First-principles data

V2CrGaO6 (No. 146), vanadium-site lead (Pb_V) (site 1 of 2), 1 in 8 by r2SCAN => net spin magnetic moment per cell 1 Bohr magnetons, largest local magnetic moment (spin contribution) 2.462 Bohr magnetons
Li2TeCl6 (No. 162), neutral chlorine vacancy (VCl), 27-atom cell by rVV10 => net spin magnetic moment per cell 1 Bohr magnetons, largest local magnetic moment (spin contribution) 0.348 Bohr magnetons
Na2MgH4Se2O10 (P-1), Cd substituting for Na, 1 in 4 by LDA => net spin magnetic moment per cell 1 Bohr magnetons, largest local magnetic moment (spin contribution) 0.387 Bohr magnetons
NaZnP (No. 194), zinc-site gallium (GaZn), 1 in 8 by r2SCAN+D4 (remark: doubtful: the moment doesn't fit the electron count, so bands are partly filled on this k-mesh) => net spin magnetic moment per cell 0.630 Bohr magnetons, largest local magnetic moment (spin contribution) 0.095 Bohr magnetons
SrAl4O7 (C2/c), Ni substituting for Al (site 1 of 2), 1 in 8 by HLE17 => net spin magnetic moment per cell 2.997 Bohr magnetons, largest local magnetic moment (spin contribution) 1.841 Bohr magnetons
KBaCoH6 (F-43m), neutral H interstitial, 36-atom cell by r2SCAN => net spin magnetic moment per cell 1 Bohr magnetons, largest local magnetic moment (spin contribution) 0.639 Bohr magnetons
Al₂B₅N₇ (R3m, no. 160), Zn on the B site (site 2 of 5), 20% Zn doping by r2SCAN (remark: doubtful: the moment doesn't fit the electron count, so bands are partly filled on this k-mesh) => net spin magnetic moment per cell 0.721 Bohr magnetons, largest local magnetic moment (spin contribution) 0.454 Bohr magnetons
perovskite YTiO3, titanium-site tungsten (WTi), 1 in 8 by r2SCAN => net spin magnetic moment per cell 10 Bohr magnetons
Bi2S2Se (Immm), As substituting for Se, 11.1% As by PBEsol => net spin magnetic moment per cell 0.997 Bohr magnetons, largest local magnetic moment (spin contribution) 0.365 Bohr magnetons
Cu2HgGeS3Te (No. 8), tellurium-site antimony (SbTe), 1 in 4 by r2SCAN+rVV10 (remark: doubtful: the moment doesn't fit the electron count, so bands are partly filled on this k-mesh) => net spin magnetic moment per cell 0.826 Bohr magnetons, largest local magnetic moment (spin contribution) 0.139 Bohr magnetons
Mg3Zn4O7 (No. 12), neutral zinc vacancy (VZn) (site 2 of 2), 28-atom cell by HSE06 => net spin magnetic moment per cell 2 Bohr magnetons
paramelaconite (Cu4O3), copper-site molybdenum (MoCu) (2-fold site), 1 in 16 by HSE06 (remark: doubtful: the cells may be in different spin or electronic states, so their differences needn't come from the stated change) => net spin magnetic moment per cell 10.99 Bohr magnetons